Q: What does r2SCAN on HSE06 geometries give for Al on Y's site next to Al on Y's site in cubic Y2O3 in Ia-3 (charge +1, spin 1/2, on the Y site with 6 O at a mean 2.28 Å and the Y site with 6 O at a mean 2.28 Å, about C1 symmetry) (remark: a lower, rearranged state exists)?
A: The total spin population on the Al atoms is -0.01 electrons, the total spin population on the O atoms is 1.03 electrons and the total spin population on the Y atoms is -0.01 electrons.

Q: What does DD-PBE0 on HSE06 geometries give for a sodium-on-aluminum substitution (NaAl) in AlN (aluminum nitride) (+1 charge state, S = 3/2, near-C3v symmetry)?
A: The total spin population on the Al atoms is -0.01 electrons, the total spin population on the N atoms is 2.93 electrons and the total spin population on the Na atoms is 0.08 electrons.

Q: What does HSE give for a gold-on-aluminum substitution (AuAl) in sapphire (aluminium oxide) (Q = 0, S = 1, ~C3)?
A: The total spin population on the Al atoms is -0.01 electrons, the total spin population on the Au atoms is 0.97 electrons and the total spin population on the O atoms is 1.04 electrons.

Q: What does PBEsol on HSE06 geometries give for a defect pair of an aluminum substitutional and a sulfur substitutional (AlGe–SGe) in Ge (germanium) (expt. lattice, charge state 0, total spin 1/2, point group ≈ C3v) (remark: the cell is far too small for this state; sensitive to the k-mesh)?
A: The total spin population on the Al atoms is 0.01 electrons, the total spin population on the Ge atoms is 0.94 electrons and the total spin population on the S atoms is 0.05 electrons.

Task: estimate the PBEsol on HSE06 geometries result for a defect pair of an aluminum-on-silicon substitution and an oxygen-on-carbon substitution (AlSi–OC) in 4H-silicon carbide in #186 (4H, charge state 0, S = 1/2, hexagonal C and quasi-cubic Si sites, approximately C1 symmetry).
Answer: total spin population on the Al atoms 0.02 electrons, total spin population on the C atoms 0.23 electrons, total spin population on the O atoms 0.10 electrons and total spin population on the Si atoms 0.65 electrons